| Crystal | Space group | Method | Enthalpy of mixing ΔH_mix from the Pm-3m end members CoSi and CoGe [meV/atom] |
|---|---|---|---|
| Co2SiGe | P4/mmm | PET-OMat-S (machine-learned potential) | 36.87 |